compound & symmetry & system & method & remark & result \\
\hline
AgAl2Ti(100) surface & I-4m2, No. 119 & 7.8 Å thick layer & HSE06 hybrid DFT & doubtful: it includes the strain energy of another functional's geometry & surface energy per unit area 1.67 J/m² \\
AuC24Mg15 & Cm, No. 8 & - & r2SCAN meta-GGA & - & lattice parameter a 12.00 Å; b lattice parameter 9.304 Å; c 7.913 Å \\
Ag2S3Sb & Imm2, No. 44 & - & r2SCAN+SOC & doubtful: it includes the strain energy of another functional's geometry & E_f -0.18 eV atom⁻¹ \\
CrB-type BNb & Cmcm, No. 63 & - & r2SCAN+SOC & - & N(E) within ~0.4 eV of E_F 0.229 states/eV per atom \\
PdZn3 & I4/mmm, No. 139 & - & optB88-vdW & doubtful: it includes the strain energy of another functional's geometry & E_f -0.32 eV atom⁻¹ \\
Pb3SeSn2Te4(100) surface & Imm2, No. 44 & 8.9 Å thick layer & MACE-MPA-0 (machine-learned potential) & - & surface energy per unit area 0.18 J/m² \\
alpha-Co2Si & - & iron replacing silicon, 1/8 substitution & r2SCAN meta-GGA & - & lattice parameter a 4.840 Å; b lattice parameter 3.729 Å; c 6.995 Å; mean dopant–neighbour distance over the 10 closest atoms 2.435 Å; relative change in mean atomic volume 0.800 % \\
Cd3Mg2Se2Te3(100) surface & I-4m2, No. 119 & 6.7 Å thick layer & PET-OMat-S+D3(BJ) (machine-learned potential) & - & surface energy per unit area 0.46 J/m² \\
orthorhombic Cd2O4Sn & - & - & DD-r2SCANH & - & theoretical largest spacing between adjacent energy levels near the Fermi level 2.850 eV; theoretical gap between the highest occupied and lowest unoccupied levels 2.850 eV \\
V2ReMoS8 & Pmm2 & neutral Mo-on-V antisite (site 1 of 2), 24-atom cell & TM & - & N(E) within ~0.4 eV of E_F 0.204 states/eV per atom \\
B12BaY & P4/mmm, No. 123 & neutral interstitial yttrium, relative to the pure elements, supercell of 28 atoms & DFT (PBEsol) & - & formation energy E_f 4.64 eV \\
SeTe7V3W & Cm, No. 8 & neutral tellurium vacancy defect (site 5 of 7), 36-atom supercell & rVV10 & doubtful: it relaxed to a cell whose proportions differ from the given one's by over 8% & N(E) within ~0.4 eV of E_F 0.481 states/eV per atom; spin polarisation of the electronic states near the Fermi level 6.65 %; M_tot per cell 10.76 μB; maximum atom-resolved spin moment 1.647 μB \\